Relaxed structures from a DFT study of Cr on Ga's site at the As core of the perfect 60° dislocation in GaAs (F-43m)

They can include metastable forms and reference structures, such as a clean host or a free molecule. Learned potentials proposed many of the starting structures, and made any amorphous part.

The defect in the dipole's cell (As288CrGa287, net moment 3 μB), relaxed in r2SCAN:
576
Lattice="18.9511 -19.7375 -0.8986 22.6495 19.7375 0.508 0 0 16.0337" pbc="T T T"
As 24.818 -0.433 -0.232
As 23.011 -3.708 0.008
Ga 18.312 -2.888 -0.015
Ga 25.317 -2.869 0.012
Ga 23.18 -6.171 0.14
As 16.071 -3.763 0.069
As 20.646 -16.861 0.212
Ga 23.026 -16.025 0.207
As 23.19 -13.558 0.236
Ga 25.553 -12.763 0.25
As 25.608 -10.272 0.229
Ga 20.929 -9.453 0.224
As 20.875 -6.993 0.164
As 27.958 -6.918 0.205
Ga 16.27 -6.203 0.229
As 30.336 -3.433 0.188
Ga 16.125 -16.04 0.272
As 16.278 -13.587 0.333
Ga 18.581 -12.744 0.269
As 18.626 -10.289 0.271
Ga 27.954 -9.437 0.269
Ga 30.3 -5.99 0.271
Ga 14.084 -9.522 0.412
As 14.039 -7.112 0.443
Ga 11.654 -3.056 0.431
As 11.147 -0.674 0.377
As 11.787 -10.296 0.52
Ga 32.877 -2.738 0.496
Ga 9.479 -6.373 0.633
As 7.166 -7.052 0.733
As 40.426 -0.439 0.667
As 33.5 -0.317 0.739
Ga 35.912 0.444 0.696
As 9.466 -3.99 0.759
As 36.461 2.866 0.842
Ga 5.186 -2.855 0.875
Ga 32.137 3.968 1.011
Ga 34.445 7.038 0.968
As 5.716 -0.438 1.071
Ga 8.142 0.334 1.051
Ga 1.196 0.441 1.05
As 8.823 2.748 1.134
As 29.901 3.11 1.146
As 32.131 6.356 1.065
As 11.315 6.003 1.245
Ga 27.562 7.075 1.244
Ga 29.816 10.279 1.172
Ga 11.355 3.451 1.259
Ga 13.651 6.923 1.322
As 13.659 9.445 1.272
As 27.524 9.494 1.262
Ga 16.004 10.271 1.347
Ga 25.34 13.589 1.343
Ga 25.442 3.742 1.412
As 18.405 6.151 1.405
As 25.313 6.187 1.355
Ga 20.712 6.982 1.403
As 20.673 9.443 1.377
Ga 22.978 10.281 1.353
As 23.035 12.737 1.382
As 16.066 12.76 1.354
Ga 18.428 13.556 1.398
As 25.516 16.041 1.419
As 14.443 -0.547 1.532
As 16.249 2.832 1.456
As 23.206 2.859 1.502
Ga 18.551 3.685 1.488
As 18.624 16.02 1.46
Ga 21 16.862 1.468
As 21.351 -0.442 1.739
Ga 16.67 0.383 1.657
Ga 23.609 0.419 1.726
As 28.271 -0.357 1.772
As 19.507 -3.72 2.014
Ga 21.783 -2.883 1.978
As 26.601 -3.655 2.061
Ga 14.926 -2.933 2.067
Ga 28.947 -2.77 2.12
Ga 30.266 0.904 2.067
Ga 19.537 -16.024 2.224
Ga 22.04 -12.733 2.241
As 22.094 -10.268 2.23
Ga 24.423 -9.45 2.223
As 17.425 -7.017 2.234
As 24.389 -6.974 2.16
Ga 19.701 -6.173 2.161
Ga 26.715 -6.135 2.184
As 17.201 -16.887 2.264
As 19.711 -13.565 2.266
As 29.119 -10.316 2.291
Ga 17.487 -9.464 2.282
As 31.478 -6.885 2.306
Ga 15.188 -12.748 2.36
As 15.211 -10.319 2.4
Ga 12.875 -6.274 2.434
As 12.752 -3.859 2.425
Ga 10.643 -9.524 2.547
Ga 33.856 -6.122 2.454
As 34.017 -3.637 2.507
As 10.616 -7.125 2.611
Ga 36.455 -2.864 2.572
As 36.968 -0.433 2.689
Ga 39.35 0.418 2.679
Ga 6.078 -6.208 2.76
Ga 8.46 -3.095 2.802
Ga 32.568 0.73 2.788
As 6.159 -3.777 2.861
Ga 35.463 3.786 2.867
As 2.273 -0.416 3.046
As 33.17 3.084 2.984
As 35.541 6.207 2.951
As 9.05 -0.726 3.082
Ga 4.652 0.435 3.073
As 5.205 2.864 3.106
Ga 7.653 3.623 3.133
Ga 30.997 7.115 3.093
Ga 28.759 3.904 3.168
As 7.76 6.115 3.158
As 28.718 6.311 3.23
Ga 10.139 6.892 3.229
As 30.968 9.516 3.152
As 12.666 2.705 3.3
Ga 12.489 10.321 3.256
Ga 26.396 10.305 3.282
As 26.429 12.741 3.332
Ga 13.145 0.233 3.414
As 26.596 2.914 3.422
Ga 14.986 3.636 3.417
As 14.879 6.123 3.35
As 21.883 6.16 3.412
Ga 17.207 6.966 3.396
Ga 24.161 7.007 3.363
As 17.182 9.444 3.361
As 24.115 9.455 3.35
Ga 19.512 10.263 3.381
As 19.576 12.729 3.399
Ga 21.907 13.563 3.396
Ga 24.442 16.888 3.44
As 19.763 2.858 3.517
Ga 22.037 3.704 3.491
As 22.105 16.021 3.461
As 17.895 -0.447 3.71
Ga 20.154 0.411 3.706
Ga 27.038 0.498 3.723
As 24.817 -0.433 3.775
As 23.009 -3.707 4.015
Ga 18.335 -2.881 4.001
Ga 25.315 -2.869 4.019
Ga 23.181 -6.17 4.149
As 16.101 -3.757 4.087
As 20.646 -16.862 4.219
Ga 23.025 -16.024 4.213
As 23.191 -13.557 4.243
As 25.608 -10.269 4.236
Ga 20.93 -9.453 4.233
As 20.876 -6.992 4.174
As 27.959 -6.917 4.212
Ga 16.27 -6.197 4.237
As 30.336 -3.433 4.196
Ga 16.126 -16.044 4.285
As 16.281 -13.592 4.349
Ga 25.553 -12.759 4.254
Ga 18.582 -12.743 4.279
As 18.627 -10.287 4.281
Ga 27.954 -9.436 4.275
Ga 30.301 -5.989 4.279
Ga 14.073 -9.485 4.408
As 14.017 -7.062 4.419
Ga 11.643 -3.016 4.44
As 11.138 -0.64 4.385
As 11.788 -10.289 4.53
Ga 32.878 -2.738 4.504
Ga 9.479 -6.367 4.642
As 7.166 -7.049 4.74
As 40.425 -0.439 4.673
As 33.501 -0.317 4.749
Ga 35.913 0.444 4.706
As 9.47 -3.984 4.764
Ga 5.172 -2.857 4.891
As 36.461 2.866 4.852
Ga 32.138 3.971 5.02
Ga 34.447 7.043 4.976
As 5.707 -0.44 5.08
Ga 8.133 0.332 5.061
Ga 1.194 0.44 5.053
As 8.821 2.747 5.14
As 32.133 6.359 5.074
As 29.901 3.112 5.155
Ga 29.818 10.281 5.178
Ga 11.355 3.453 5.265
As 11.315 6.005 5.253
Ga 13.651 6.926 5.33
Ga 27.563 7.076 5.252
As 13.659 9.448 5.281
As 27.526 9.496 5.27
Ga 25.444 3.744 5.421
As 18.406 6.153 5.414
As 25.315 6.188 5.363
Ga 20.712 6.983 5.412
As 20.672 9.444 5.386
Ga 16.005 10.273 5.356
Ga 22.977 10.281 5.362
As 23.032 12.737 5.392
As 16.067 12.761 5.363
Ga 18.429 13.556 5.407
Ga 25.337 13.588 5.354
As 25.507 16.039 5.433
As 14.442 -0.542 5.541
As 16.251 2.836 5.464
As 23.21 2.861 5.511
Ga 18.553 3.687 5.496
As 18.627 16.02 5.469
Ga 21.005 16.86 5.478
Ga 16.671 0.387 5.666
Ga 23.617 0.422 5.737
As 21.361 -0.44 5.753
As 28.271 -0.356 5.78
As 19.518 -3.716 6.03
Ga 21.793 -2.88 5.991
As 26.601 -3.655 6.068
Ga 14.932 -2.927 6.07
Ga 28.946 -2.769 6.128
Ga 30.266 0.905 6.075
Ga 19.54 -16.026 6.232
Ga 22.042 -12.734 6.25
As 22.096 -10.268 6.238
Ga 24.425 -9.451 6.231
As 17.423 -7.013 6.242
As 24.39 -6.975 6.169
Ga 19.7 -6.171 6.169
Ga 26.716 -6.134 6.193
As 17.204 -16.891 6.273
As 19.713 -13.567 6.274
As 29.119 -10.312 6.298
Ga 17.486 -9.46 6.29
As 31.478 -6.883 6.314
Ga 15.183 -12.731 6.363
As 15.202 -10.295 6.397
Ga 12.875 -6.261 6.439
As 12.754 -3.847 6.419
Ga 33.857 -6.121 6.462
As 34.017 -3.637 6.514
Ga 10.643 -9.516 6.557
As 10.618 -7.118 6.62
Ga 36.455 -2.864 6.58
As 36.971 -0.434 6.698
Ga 39.355 0.415 6.69
Ga 6.081 -6.208 6.77
Ga 8.464 -3.091 6.811
Ga 32.568 0.732 6.797
As 6.164 -3.777 6.87
Ga 35.463 3.79 6.876
As 33.171 3.087 6.993
As 35.541 6.212 6.96
As 9.046 -0.72 7.088
As 2.261 -0.416 7.052
Ga 4.631 0.438 7.073
As 5.203 2.864 7.112
Ga 7.649 3.634 7.133
Ga 30.999 7.118 7.101
Ga 28.76 3.907 7.177
As 7.758 6.123 7.163
As 28.72 6.314 7.239
Ga 10.138 6.897 7.234
As 30.969 9.519 7.16
As 12.667 2.709 7.305
Ga 12.489 10.323 7.264
Ga 26.398 10.307 7.291
As 26.432 12.742 7.342
Ga 13.142 0.237 7.425
As 26.597 2.915 7.432
Ga 14.987 3.64 7.425
As 14.879 6.126 7.358
As 21.884 6.161 7.421
Ga 17.208 6.968 7.404
Ga 24.163 7.008 7.371
As 17.182 9.446 7.37
As 24.117 9.457 7.359
Ga 19.513 10.264 7.391
As 19.577 12.729 7.409
Ga 21.907 13.563 7.407
As 19.766 2.86 7.525
Ga 22.039 3.705 7.499
As 22.106 16.02 7.474
Ga 24.444 16.886 7.457
As 17.897 -0.443 7.718
Ga 20.157 0.412 7.716
Ga 27.04 0.499 7.733
As 24.82 -0.432 7.786
As 23.013 -3.707 8.027
Ga 18.336 -2.876 8.013
Ga 25.318 -2.869 8.029
As 16.1 -3.75 8.094
As 20.647 -16.861 8.229
Ga 23.027 -16.025 8.222
As 25.608 -10.271 8.246
Ga 20.93 -9.453 8.24
As 20.876 -6.992 8.18
As 27.959 -6.917 8.221
Ga 16.269 -6.192 8.245
Ga 23.181 -6.171 8.157
As 30.336 -3.432 8.204
Ga 16.126 -16.04 8.288
As 16.28 -13.587 8.348
As 23.192 -13.558 8.253
Ga 25.554 -12.762 8.265
Ga 18.583 -12.744 8.285
As 18.627 -10.288 8.287
Ga 27.954 -9.436 8.285
Ga 30.301 -5.989 8.288
Ga 14.071 -9.474 8.416
As 14.014 -7.05 8.428
As 11.132 -0.634 8.394
As 11.787 -10.282 8.54
Ga 11.664 -3.007 8.451
Ga 32.878 -2.738 8.512
As 7.172 -7.045 8.75
Ga 9.486 -6.358 8.655
As 40.428 -0.441 8.685
Ga 35.913 0.444 8.713
As 9.487 -3.974 8.771
As 33.501 -0.317 8.756
Ga 5.196 -2.863 8.911
As 36.462 2.866 8.858
Ga 8.083 0.364 9.029
Ga 32.139 3.974 9.029
Ga 34.447 7.049 8.986
As 5.684 -0.435 9.078
Ga 1.199 0.441 9.068
As 8.814 2.76 9.14
As 32.133 6.363 9.083
As 29.902 3.116 9.165
Ga 29.821 10.286 9.187
Ga 11.351 3.464 9.262
As 11.314 6.012 9.26
Ga 13.652 6.928 9.338
Ga 27.564 7.079 9.261
As 13.659 9.449 9.289
As 27.528 9.498 9.279
Ga 25.444 3.745 9.43
As 18.408 6.155 9.422
As 25.316 6.19 9.372
Ga 20.714 6.984 9.42
As 20.674 9.445 9.395
Ga 16.005 10.273 9.365
Ga 22.98 10.282 9.371
As 23.036 12.738 9.402
As 16.067 12.761 9.372
Ga 18.428 13.556 9.416
Ga 25.342 13.589 9.364
As 25.522 16.04 9.447
As 14.441 -0.533 9.549
As 16.254 2.84 9.472
As 23.209 2.861 9.52
Ga 18.556 3.689 9.503
As 18.625 16.02 9.478
Ga 21.001 16.86 9.487
Ga 16.672 0.39 9.671
Ga 23.615 0.422 9.747
As 21.358 -0.441 9.763
As 28.272 -0.355 9.79
As 19.515 -3.719 10.04
Ga 21.79 -2.882 10.001
As 26.603 -3.654 10.078
Ga 14.923 -2.927 10.074
Ga 28.948 -2.768 10.137
Ga 30.267 0.908 10.083
Ga 19.539 -16.024 10.241
As 22.095 -10.268 10.247
Ga 24.424 -9.451 10.24
As 17.424 -7.018 10.246
As 24.39 -6.975 10.177
Ga 19.7 -6.173 10.176
Ga 26.716 -6.134 10.201
As 17.203 -16.887 10.279
As 19.712 -13.566 10.282
Ga 22.042 -12.734 10.258
As 29.119 -10.314 10.308
Ga 17.487 -9.463 10.296
As 31.477 -6.884 10.323
Ga 15.185 -12.736 10.366
As 15.205 -10.303 10.397
Ga 12.877 -6.235 10.452
Ga 33.856 -6.121 10.471
As 12.737 -3.82 10.459
As 34.016 -3.636 10.523
Ga 10.646 -9.506 10.569
As 10.625 -7.105 10.634
Ga 36.454 -2.863 10.588
As 36.97 -0.433 10.706
Ga 39.353 0.418 10.697
Ga 6.087 -6.209 10.781
Ga 8.516 -3.091 10.84
Ga 32.569 0.731 10.804
As 6.202 -3.784 10.89
Ga 35.464 3.788 10.882
As 33.172 3.086 11
As 35.542 6.21 10.965
As 8.932 -0.685 11.057
As 2.272 -0.416 11.066
Ga 4.65 0.438 11.096
As 5.205 2.865 11.123
Ga 7.65 3.626 11.146
Ga 31 7.124 11.111
Ga 28.76 3.91 11.186
As 7.76 6.118 11.175
As 28.721 6.318 11.248
Ga 10.138 6.894 11.246
As 30.973 9.526 11.17
As 12.671 2.757 11.313
Ga 12.489 10.322 11.273
Ga 26.401 10.307 11.301
Ga 13.128 0.304 11.404
As 26.597 2.917 11.44
Ga 14.999 3.654 11.433
As 14.883 6.136 11.367
As 21.883 6.159 11.429
Ga 17.211 6.972 11.413
Ga 24.162 7.008 11.38
As 17.184 9.448 11.378
As 24.118 9.456 11.368
Ga 19.514 10.265 11.399
As 19.577 12.73 11.417
As 26.437 12.741 11.352
Ga 21.907 13.563 11.415
As 19.761 2.856 11.534
Ga 22.036 3.703 11.509
As 22.104 16.021 11.481
Ga 24.44 16.888 11.461
As 17.889 -0.454 11.723
Ga 20.149 0.409 11.726
Ga 27.04 0.5 11.741
As 24.82 -0.431 11.794
As 23.013 -3.708 12.035
Ga 18.326 -2.887 12.022
Ga 25.318 -2.868 12.038
As 16.092 -3.765 12.1
As 20.647 -16.861 12.237
Ga 23.026 -16.025 12.232
Ga 20.929 -9.453 12.249
As 20.875 -6.993 12.189
As 27.959 -6.918 12.23
Ga 23.181 -6.171 12.166
As 30.336 -3.433 12.213
As 11.06 -0.638 12.177
Ga 16.125 -16.04 12.297
As 23.191 -13.557 12.262
Ga 25.554 -12.763 12.275
Ga 18.582 -12.743 12.294
As 18.626 -10.288 12.295
As 25.608 -10.272 12.255
Ga 27.954 -9.437 12.294
Ga 16.269 -6.204 12.252
Ga 30.301 -5.989 12.296
As 16.279 -13.586 12.356
Ga 14.075 -9.492 12.416
As 14.017 -7.074 12.426
As 11.788 -10.292 12.545
Cr 11.826 -2.869 12.527
Ga 32.877 -2.738 12.52
Ga 9.527 -6.292 12.67
As 40.427 -0.439 12.692
Ga 35.913 0.445 12.722
As 7.209 -7.01 12.76
As 9.639 -3.892 12.804
As 33.501 -0.317 12.764
Ga 5.182 -2.861 12.902
As 36.462 2.867 12.867
Ga 32.138 3.97 13.036
Ga 34.446 7.041 12.991
As 5.704 -0.441 13.105
Ga 8.124 0.35 13.095
Ga 1.198 0.441 13.075
As 32.133 6.358 13.09
As 8.82 2.754 13.158
As 29.902 3.111 13.171
Ga 29.839 10.311 13.197
Ga 11.353 3.458 13.289
As 11.315 6.008 13.272
Ga 13.652 6.927 13.349
Ga 27.571 7.09 13.269
As 13.659 9.448 13.299
As 27.543 9.514 13.287
Ga 25.446 3.749 13.438
As 18.4 6.142 13.431
As 25.321 6.196 13.38
Ga 20.707 6.976 13.429
As 20.671 9.439 13.403
Ga 16.004 10.273 13.374
Ga 22.976 10.278 13.379
As 23.033 12.735 13.409
As 16.066 12.761 13.38
Ga 18.428 13.556 13.424
Ga 25.338 13.587 13.37
As 25.513 16.039 13.448
As 14.376 -0.586 13.532
As 16.235 2.814 13.48
As 23.21 2.863 13.528
Ga 18.542 3.671 13.513
As 18.624 16.02 13.486
Ga 21.001 16.862 13.494
Ga 16.627 0.35 13.663
As 21.358 -0.441 13.769
As 28.271 -0.357 13.798
Ga 23.615 0.423 13.754
As 19.514 -3.72 14.047
Ga 21.789 -2.881 14.008
As 26.602 -3.655 14.086
Ga 14.856 -2.997 14.071
Ga 28.947 -2.769 14.145
Ga 30.266 0.904 14.092
Ga 19.538 -16.024 14.25
Ga 24.424 -9.452 14.249
As 24.389 -6.976 14.185
Ga 19.699 -6.174 14.185
Ga 26.716 -6.135 14.21
As 17.202 -16.887 14.288
As 19.711 -13.566 14.291
Ga 22.041 -12.734 14.267
As 22.094 -10.268 14.255
As 29.119 -10.314 14.317
Ga 17.486 -9.465 14.306
As 17.423 -7.019 14.257
As 31.477 -6.884 14.332
Ga 15.185 -12.737 14.376
As 15.204 -10.305 14.408
Ga 12.899 -6.376 14.492
Ga 33.856 -6.121 14.48
As 12.703 -4.003 14.472
As 34.016 -3.636 14.532
Ga 10.633 -9.537 14.572
As 10.613 -7.144 14.64
Ga 36.454 -2.863 14.597
As 36.969 -0.433 14.714
Ga 39.353 0.419 14.705
Ga 6.088 -6.203 14.783
Ga 8.487 -3.092 14.816
Ga 32.569 0.731 14.812
As 6.181 -3.773 14.878
Ga 35.463 3.788 14.891
As 33.171 3.085 15.008
As 35.541 6.209 14.974
As 9.06 -0.724 15.106
As 2.268 -0.415 15.074
Ga 4.644 0.436 15.105
As 5.205 2.864 15.132
Ga 30.993 7.109 15.117
Ga 7.652 3.626 15.16
Ga 28.758 3.902 15.192
As 7.76 6.117 15.185
As 30.961 9.508 15.179
As 12.662 2.698 15.327
As 28.715 6.309 15.256
Ga 10.139 6.894 15.256
Ga 12.489 10.322 15.282
Ga 26.401 10.309 15.306
Ga 13.136 0.223 15.443
As 26.594 2.913 15.448
Ga 14.981 3.63 15.442
As 14.877 6.119 15.376
As 21.883 6.158 15.437
Ga 17.205 6.963 15.421
Ga 24.162 7.007 15.387
As 17.181 9.442 15.386
As 24.119 9.457 15.375
Ga 19.511 10.262 15.406
As 19.575 12.728 15.425
As 26.438 12.744 15.356
Ga 21.905 13.562 15.422
As 19.759 2.853 15.542
Ga 22.034 3.701 15.516
As 22.103 16.02 15.488
Ga 24.439 16.888 15.467
As 17.873 -0.455 15.723
Ga 20.137 0.404 15.725
Ga 27.038 0.497 15.749
